RPBE//r2SCAN+rVV10 predicts that the reaction H(g) → H(surface) on initially bare NiSi(010), in the setting Pnma, whose b is the shortest axis, after adsorbing 21.3 H per nm² (1.13 nm² cell) (remark: not checked against measurements; a rebuilt layer, which a real surface needn't reach; the starting surface has a lower form) has a coverage-averaged reaction energy, 0 → this coverage of -2.32 eV.
RPA+rSE@PBEsol//r2SCAN+rVV10 gives HfCl<sub>4</sub> on 4H-polytype SiC(0001) whose top Si atoms each carry one OH (coverage 1.02 × 10¹⁴ cm⁻², molecular state) (remark: not checked against measurements; an idealized termination) an E<sub>ads</sub> (negative for stable adsorption) of -0.39 eV.
transition-state theory with Eckart tunneling on PBE0-D3(BJ)//ωB97X-D3(BJ) predicts that the gas-phase ligand exchange Ir(EtCp)(chd) + Al(CH3)3 → Ir(CH3)(chd) + Al(EtCp)(CH3)2 (chd: 1,3-cyclohexadiene) (remark: not checked against measurements; in ωB97M-V at 300 °C it's limited by the products' separation, so only an upper bound) has a base-10 logarithm of the limiting high-pressure rate constant k<sub>∞</sub> in cm³ molecule⁻¹ s⁻¹ at 100 °C of -33.2, a base-10 logarithm of the limiting high-pressure rate constant k<sub>∞</sub> in cm³ molecule⁻¹ s⁻¹ at 200 °C of -27.9, a base-10 logarithm of the limiting high-pressure rate constant k<sub>∞</sub> in cm³ molecule⁻¹ s⁻¹ at 300 °C of -24.8 and a base-10 logarithm of the limiting high-pressure rate constant k<sub>∞</sub> in cm³ molecule⁻¹ s⁻¹ at 400 °C of -23.3.
CCSD(T)//ωB97X-D3(BJ) gives gaseous CrO2Cl (name: chlorodioxochromium) (remark: not checked against measurements; spin-contaminated) an electron affinity (vertical) of 2.97 eV and an adiabatic electron affinity of 3.45 eV.
HSE06 gives interstitial H in non-crystalline In-Ga oxide of metal ratio In:Ga = 2:1 (180-atom supercell, sample 5, E<sub>F</sub> at the CBM, referenced to ½H<sub>2</sub>) (remark: a learned potential made the glass; not checked against measurements; includes a lasting rearrangement of the glass) a defect formation energy at the lowest-energy site (q = -1, OH beside two trapped electrons) of 0.57 eV.
r2SCAN-D4//PBE0-D3(BJ) gives the gas-phase reaction Al(CH3CH2CH2CH2)(CH3)2 → Al(CH3)2 + CH3CH2CH2CH2 (remark: not checked against measurements) an enthalpy of reaction at 298 K of 300.8 kJ mol⁻¹.
r2SCAN predicts that Si on Hf's site in HfZrO4 (space group Pc) (an ordered alloy, in its lowest form at each charge) (remark: not checked against measurements) has a lowest principal value of the force dipole tensor at defect charge q = 0 (positive when it dilates the crystal) of 4.6 eV, a P<sub>2</sub> (q = 0), elastic dipole tensor eigenvalue with P<sub>1</sub> ≤ P<sub>2</sub> ≤ P<sub>3</sub> (positive for expansion) of 10.7 eV and a P<sub>1</sub> in the 0 charge state (elastic dipole principal values ordered P<sub>1</sub> ≥ P<sub>2</sub> ≥ P<sub>3</sub>, positive for dilatation of the crystal) of 12.1 eV.
r2SCAN predicts that Li on Ge's site in diamond-cubic Ge (space group Fd-3m) (charge -3, Li relaxed off the site, like an interstitial beside a vacancy) (remark: rough, as its electronic state depends on the k-points) has a Li displacement from the ideal lattice site of 4.53 Å.
r2SCAN+rVV10 predicts that 1,2,4-triazole adsorbed on bare W(110) (coverage 0.88 per nm², intact) has an E<sub>def</sub>(surface) of 0.30 eV, a distortion energy of the adsorbate, E<sub>dist</sub>,ads of 2.48 eV, a ΔE<sub>int</sub> of the deformed adsorbate and slab of -5.35 eV and a nonlocal dispersion component of E<sub>ads</sub> of -0.54 eV.
r2SCAN + T-matrix and Boltzmann transport predicts that silicon replacing aluminum (Si<sub>Al</sub>) in zinc-blende aluminium antimonide (charge state +1, free-carrier scattering neglected, defect concentration 1 × 10²⁰ cm⁻³, T = 300 K, RTA) (remark: this method missed its lab check on dopants that give free carriers; the defect's scattering is probably a little low) has a frequency below which phonons contribute 50% of κ<sub>L</sub> of 1.6 THz and a MFP at the 50% point of the phonon thermal conductivity accumulation function of 310 nm.
r2SCAN gives the C54 TiSi<sub>2</sub> (011) twin boundary with P substituting for Ti (0.88 solute atoms nm⁻², cell setting with a shortest and c longest) a nearest-neighbor P-Si distance (shortest) of 2.29 Å, a nearest-neighbor P-Ti distance (shortest) of 2.71 Å, a net Bader charge of the P solute atom of -0.99 e and a normal expansion relative to the clean grain boundary of 0.04 Å.
HSE06-D3(BJ)//r2SCAN+rVV10 predicts that the reaction Mg(C5H5)2(g) + NH2* → NH(MgC5H5)* + C5H6(g) (exchange with a surface group; the two bonds swap partners) at a surface In atom on otherwise uncovered (10-10) surface of InN (H adsorbed on a neighbouring N atom, 1.61 nm² slab cell) (remark: not checked against measurements; the surface rearranged as it relaxed) has an energy of the separated products relative to the separated reactants of -0.58 eV, an energy change from separated reactants to products still adsorbed on the surface of -1.73 eV and an E<sub>des</sub> (product) of 1.15 eV.
r2SCAN+rVV10 gives the reaction SiCl3* → SiCl2* + Cl* (decomposition of an adsorbed fragment; the group's Cl moves to a surface Ge atom that is two bonds from its site, and its Si atom bonds to a surface Ge atom that is two bonds from its site) at the two atoms of one dimer (Ge-SiCl3 and Ge-Cl) on Si(001) 2×1 surface with the first layer replaced by Ge, without co-adsorbates (slab model with a 2.36 nm² lateral cell) (remark: this method missed its lab check on barriers; a state with two lone dangling bonds may have a lower, spin-polarized form) an energy barrier of 1.31 eV and a reverse reaction barrier of 1.04 eV.
r2SCAN with semicore states predicts that an O atom (bonded to 1 Ga and 2 Zn at 1.84 to 1.94 Å) (the lower in coupling of 2 such) in a-InGaZnO (In:Ga:Zn = 1:1:2) (pristine structure from quench run 6) (remark: such values missed their lab check; a learned potential made the glass; the sign means little, as η is near 1) has a ¹⁷O QCC (C_Q) of 4.59 MHz.
HSE06 on r2SCAN geometries predicts that the (111) coherent twin boundary in gallium monophosphide (GaP) (space group F-43m, no. 216) (rotational twin) has a potential energy offset for electrons across the fault, cation-face side minus anion-face side of 0.000 eV.
ωB97M-V/C-PCM//B3LYP-D4 predicts that the aqueous cleavage of the Si-C bond of Si(OH)3-C≡CH (a cluster model of a low-k film, as made or after a plasma) by HF2⁻ (3 additional explicit H₂O, etchant at 1 mol L⁻¹, associative reaction path) (remark: this method missed its lab check; the change with temperature is unreliable; B3LYP-D4 and ωB97M-V disagree, so the saddle may be misplaced) has a log10 of the per-bond transition state theory rate in s⁻¹ at 80 °C in 1 M etchant of 2.6.